SrSb₂Te₄ in Cmcm, No. 63, 121Sb Mössbauer spectroscopy by r2SCAN+rVV10 → isomeric shift of Sb referred to InSb -6.50 mm/s, quadrupole coupling eQV_zz at the Sb site 1.87 mm/s, Vzz(Sb) -4.26 ×10²¹ V/m², asymmetry parameter η of the Sb EFG tensor 0.08
Mg₂CrSbO₆ in P2₁/m, No. 11, 121Sb Mössbauer spectroscopy by r2SCAN → isomeric shift of Sb referred to InSb 8.12 mm/s, quadrupole coupling eQV_zz at the Sb site -6.89 mm/s, Vzz(Sb) 15.7 ×10²¹ V/m², asymmetry parameter η of the Sb EFG tensor 0.27
Nb₄C₂SbAs in P6̄m2, No. 187, 121Sb Mössbauer spectroscopy by r2SCAN → isomeric shift of Sb referred to InSb 0.66 mm/s, quadrupole coupling eQV_zz at the Sb site 7.28 mm/s, Vzz(Sb) -16.6 ×10²¹ V/m², asymmetry parameter η of the Sb EFG tensor 0.00
KMoSbO₅ in P2₁/c, No. 14, 121Sb Mössbauer spectroscopy by r2SCAN → isomeric shift of Sb referred to InSb -3.86 mm/s, quadrupole coupling eQV_zz at the Sb site 16.96 mm/s, Vzz(Sb) -38.7 ×10²¹ V/m², asymmetry parameter η of the Sb EFG tensor 0.58
A15 V3Sb in Pm-3n, 121Sb Mössbauer spectrum by r2SCAN → isomeric shift of Sb referred to InSb 3.58 mm/s, quadrupole coupling eQV_zz at the Sb site 0.00 mm/s
AuSb in P6₃/mmc, No. 194, 121Sb Mössbauer spectroscopy by r2SCAN → isomeric shift of Sb referred to InSb -3.17 mm/s, quadrupole coupling eQV_zz at the Sb site 0.45 mm/s, Vzz(Sb) -1.04 ×10²¹ V/m², asymmetry parameter η of the Sb EFG tensor 0.00
MgPd3Sb in P2/m, 121Sb Mössbauer spectrum by r2SCAN → isomeric shift of Sb referred to InSb 0.89 mm/s, quadrupole coupling eQV_zz at the Sb site -6.06 mm/s, Vzz(Sb) 13.8 ×10²¹ V/m², asymmetry parameter η of the Sb EFG tensor 0.75
LaPdSb in P6₃mc, No. 186, 121Sb Mössbauer spectroscopy by r2SCAN+rVV10 → isomeric shift of Sb referred to InSb 1.92 mm/s, quadrupole coupling eQV_zz at the Sb site 3.34 mm/s, Vzz(Sb) -7.62 ×10²¹ V/m², asymmetry parameter η of the Sb EFG tensor 0.00
Pd₆In₂Sb in P6̄2m, No. 189, 121Sb Mössbauer spectroscopy by r2SCAN → isomeric shift of Sb referred to InSb 1.43 mm/s, quadrupole coupling eQV_zz at the Sb site -4.92 mm/s, Vzz(Sb) 11.2 ×10²¹ V/m², asymmetry parameter η of the Sb EFG tensor 0.00